compound, symmetry, case, functional, remark, result, experimental value
tetragonal InZnTi2, "P4/mmm, tetragonal", -, "Meep, on r2SCAN", -, wire-grid extinction ratio at 248 nm 36.2 dB; wire-grid transmittance at 248 nm 44 %, -
ScHf3N2, P-3m1, (0001) surface, DFT-r2SCAN, -, work function 4.6 eV, -
tetragonal CdAg2SiSe4, "I-4, tetragonal", -, ensemble Monte Carlo (on r2SCAN's valleys corrected by HSE06), with imaginary phonons left out, mean velocity of electrons over their first 50 nm at 100 kV/cm 3.22 10⁷ cm/s; drift velocity of electrons at 100 kV/cm 0.74 10⁷ cm/s, -
tetragonal Pt8Fe, "I4/mmm, tetragonal", -, "r2SCAN, from the Fermi surface", -, mean plasma frequency 6.33 eV, -
monoclinic NiCu2SiO5, "C2/m, monoclinic", -, Boltzmann equation in r2SCAN+U, without scattering by spins, ratio of the best direction's lattice thermal conductivity to the worst's at 300 K by the Boltzmann equation in r2SCAN+U 2.54; lattice thermal conductivity in its worst direction at 300 K by the Boltzmann equation in r2SCAN+U 4.28 W/(m K); mean lattice thermal conductivity at 300 K by the Boltzmann equation in r2SCAN+U 6.99 W/(m K); mean lattice thermal conductivity in r2SCAN+U at 300 K in grains of 20 nm 2.36 W/(m K), -
trigonal Ti2CaN3, "P-3m1, trigonal", -, DFT-PBEsol, -, density 4.67 g/cm³; energy above competing phases -8 meV/atom; states at Fermi level 0.28 per eV per atom, -
AgSnSe2, R-3m, -, G0W0@r2SCAN, -, lifetime of electrons at 2 eV by G0W0 19.5 fs; inelastic mean free path of electrons at 2 eV by G0W0 13.4 nm; inelastic mean free path of electrons at 5 eV by G0W0 1.9 nm; lifetime of holes at 2 eV by G0W0 6.6 fs; inelastic mean free path of holes at 2 eV by G0W0 4.4 nm, -
K2GeH6, Fm-3m, -, r2SCAN+rVV10, -, bulk modulus 21 GPa, -
rhombohedral MgCaS2, "R-3m, rhombohedral", -, "Kwant, on bands from HSE06 with spin-orbit coupling", "or less, for an indirect gap, without phonons", peak forward tunnelling current -6 log₁₀ of A/cm²; tunnelling current at a reverse bias of 0.3 V -6 log₁₀ of A/cm², -
rhombohedral MgB, "R-3m, rhombohedral", -, DFT-r2SCAN, -, bulk modulus 95 GPa, -
tetragonal Ni5FeP, "P4/mmm, tetragonal", -, DFT-r2SCAN, -, net moment 0.0 μB per atom, -
monoclinic FeBa2TlO5, "C2/c, monoclinic", (40-1)-oriented surface, r2SCAN+U, -, surface energy 0.9 J/m², -
tetragonal ordered TaGa1.5Al1.5, "P-4m2, tetragonal", (113)-oriented surface, DFT-r2SCAN, -, work function 4.3 eV, -
tetragonal Y4CBi2, "I4/mmm, tetragonal", -, r2SCAN+rVV10, -, mean ε2 of the transitions between bands from 800 to 2500 nm 19.3; mean absorption of a small sphere in water from 700 to 1350 nm 11.9 μm² per μm³; mean absorption of a small sphere in water from 400 to 700 nm 11.9 μm² per μm³, -
orthorhombic HgAg2SiTe2Se2, "Fmm2, orthorhombic", NM calculation, r2SCANh, -, theoretical least direct gap 0.78 eV; density 6.21 g/cm³, -
cubic Bi5Se8, "F-43m, cubic", -, "Meep, on r2SCAN+rVV10", -, wire-grid extinction ratio at 193 nm 8.7 dB; wire-grid transmittance at 193 nm 24 %, -
tetragonal Zn9Ir2Ca, "I41/amd, tetragonal", -, DFT-r2SCAN, -, density 8.91 g/cm³; energy above competing phases 27 meV/atom; cohesive energy 2.74 eV/atom; states at Fermi level 0.36 per eV per atom, -
orthorhombic Al6Ba5O14, "Cmc21, orthorhombic", -, DFT-r2SCAN, -, lattice thermal conductivity in its best direction at 300 K by the Boltzmann equation in r2SCAN 3.50 W/(m K), -
orthorhombic Sc2Cu2O5, "Pna21, orthorhombic", -, "r2SCAN+U, with HSE06's ε∞", -, "highest vibration at Γ, with the longitudinal shift 702 cm⁻¹", -
tetragonal Cr5SiB2, "I4/mcm, tetragonal", "wavelength: 350, thickness: 10", DFT-PBEsol, -, yellowness b* -1; chroma C* 2; share of sunlight that a flat surface absorbs 39 %; transmittance of daylight through a film 10 nm thick 22 %; width of the hyperbolic range of photon energy 0.00 eV; contrast of the reflectance between polarisations at 350 nm 0 points, -
hexagonal ZnZr5Sb3, "P63/mcm, hexagonal", -, DFT-r2SCAN, -, net moment 0.0 μB per atom, -
Dy2Ni2Sn, P4/mbm, -, DFT-r2SCAN, -, bulk modulus 95 GPa, -
TbNi6Ge4, R-3m, -, DFT-r2SCAN, -, volume 13 Å³ per atom, -
orthorhombic NiCoY, "Imma, orthorhombic", -, DFT-r2SCAN, -, energy of formation -0.2 eV per atom, -
monoclinic Ga5CuS8, "C2, monoclinic", -, DFT-r2SCAN, -, lattice thermal conductivity in its best direction at 300 K by the Boltzmann equation in r2SCAN 12.31 W/(m K), -
Ba2YCu4O8, Cmmm, -, DFT-r2SCAN, -, density 6.15 g/cm³; energy above competing phases -9 meV/atom; cohesive energy 5.00 eV/atom; states at Fermi level 0.15 per eV per atom, density 6.1 g/cm³
monoclinic zinc oxysulfate, "P21/m, monoclinic", -, DD-r2SCANH with spin-orbit coupling, -, theoretical band gap 7.8 eV, -
monoclinic lanthanum(III) tungstate, "C2/c, monoclinic", (110)-oriented surface, DFT-r2SCAN, perhaps lowered by a distortion, surface energy 0.6 J/m², -
orthorhombic AlAc3Se6, "Cmc21, orthorhombic", -, r2SCAN+rVV10, -, energy of formation -2.0 eV per atom, -
cubic Al3Fe2Si, "Fd-3m, cubic", -, "r2SCAN, from the Fermi surface", -, mean plasma frequency 1.05 eV, -
orthorhombic Ga3CdTh4, "Imm2, orthorhombic", -, DFT-r2SCAN, -, energy of formation -0.4 eV per atom, -
orthorhombic Bi2Tl3Rb3, "Cmcm, orthorhombic", -, DFT-r2SCAN, -, density 5.94 g/cm³; energy above competing phases 7 meV/atom; cohesive energy 1.97 eV/atom, -